DFT results

AlPO4 in Cmcm, orthorhombic, neutral vacancy on the aluminum sublattice, supercell of 48 atoms by DFT-PBEsol (remark: doubtful: the moment doesn't fit the electron count, so bands are partly filled on this k-mesh) -> net μ_spin per cell 2.443 μ_B, largest single-site spin moment (m_max) 0.422 μ_B
Pd3Ag2Sn in P2/m, (001) surface, 6.9 Å film by PBEsol+DMFT -> maximum long-time d-shell magnetic moment in the paramagnetic phase 0.016 μ_B, maximum equal-time d-shell moment 0.625 μ_B, QP mass enhancement 1.015
C6NH6Br3 in P2_1/m, monoclinic, iodine-on-bromine substitution (site 1 of 3), 1 out of 6 by DFT (LDA) (remark: doubtful: it includes the strain energy of another functional's geometry) -> energy of substitution 0.32 eV
W-Fe-Pt compound WFePt2 in P4/mmm, tetragonal by DFT-r2SCAN -> magnetization M 0.88 μB per atom
GaAlTeS in P3m1, trigonal, bismuth-on-tellurium substitution, 1 out of 9 by r2SCAN+rVV10 -> energy of substitution 1.58 eV
magnesium platinum palladium germanide Mg4PtPdGe2 in P-6m2, hexagonal, (11-20) facet, 4.4-Å-thick slab by DFT-PBEsol -> density of electronic states g(E) within roughly 0.2 eV on either side of the Fermi level 0.464 states/eV per atom
Y-Ag-Ga-Al compound YAg2GaAl in P4/nmm, tetragonal, (100) facet, 6.2-Å-thick slab by DFT-PBEsol -> density of electronic states g(E) within roughly 0.2 eV on either side of the Fermi level 0.563 states/eV per atom
Y2CoAl in P4/mmm, (110) surface, 7.2 Å film by DFT-r2SCAN -> magnetization M 0.16 μB per atom
NaDySe2 in R-3m by SCAN+rVV10 -> density of electronic states g(E) within roughly 0.2 eV on either side of the Fermi level 0.764 states/eV per atom, average vF 0.821 10⁵ m/s, spin polarization around the Fermi energy -88.22 %, largest single-site spin moment (m_max) 4.834 μ_B
FrRbK2BrCl3 in Pm by DFT-PBEsol -> ΔEf -1.92 eV per atom
alpha′-Ag3In in Pm-3m, (311) surface, 6.2 Å film by WC -> WF 4.06 eV
perovskite ZnGeO3 in Pnma, orthorhombic, indium-on-germanium substitution, 1 out of 8 by DFT-PBEsol (remark: doubtful: the moment doesn't fit the electron count, so bands are partly filled on this k-mesh) -> calculated largest Eg near the Fermi energy 1.811 eV, calculated HOMO-LUMO gap 0.000 eV
Cd4ZnSeTe4 in I-4m2, neutral Te-on-Cd antisite (next to 2 Se and 2 Te), 30-atom cell, from the pure elements by SevenNet-0 (machine-learned potential) -> ΔEf 1.55 eV
CuSi2P3 in Cm, monoclinic by DFT-HSE06 -> calculated largest Eg near the Fermi energy 0.296 eV, calculated HOMO-LUMO gap 0.296 eV
InAlBSb3 in Cm, monoclinic, (010) facet, 8.3-Å-thick slab by DFT (LDA) -> electron affinity (EA) 4.47 eV
Mg3ZnW4N8 in C2/m by DFT-r2SCAN -> ΔEf -0.94 eV per atom
tantalum vanadium silicide TaV2Si6 in C222, orthorhombic by r2SCAN+SOC -> density of electronic states g(E) within roughly 0.2 eV on either side of the Fermi level 0.450 states/eV per atom
CsTiSeS2 in P-1, triclinic, (110) facet, 10.3-Å-thick slab by HSEsol -> calculated band-gap energy 1.06 eV
Sn4SeTe3 in P2/c, monoclinic, nitrogen-on-selenium substitution, 1 out of 4 by DFT-HSE06 (remark: doubtful: it includes the strain energy of another functional's geometry) -> energy of substitution 2.49 eV
HfZrGe2As2 in P4mm, Si substituting for As (5-fold site), 1 in 8 by SCAN+rVV10 -> density of electronic states g(E) within roughly 0.4 eV on either side of the Fermi level 0.322 states/eV per atom
La4Ag3Zn in P4/mmm, In substituting for Zn, 1 in 4 by DFT-PBEsol -> energy of substitution -0.51 eV
Sn2GeSi in P-3m1, trigonal, (10-10) facet, 7.3-Å-thick slab passivated with hydrogen by DFT-HSE06 (remark: doubtful: it includes the strain energy of another functional's geometry) -> surface energy γ relative to the bulk crystal and gas-phase H2 0.102 J/m2
Ta-Rh compound TaRh3 in P6_3/mmc, hexagonal by optB88-vdW (remark: doubtful: it includes the strain energy of another functional's geometry) -> ΔEf -0.57 eV per atom
MgGa2Se2Te2 in C2, monoclinic, indium-on-magnesium substitution, 1 out of 5 by PET-OMat-S (machine-learned potential) -> energy of substitution 1.43 eV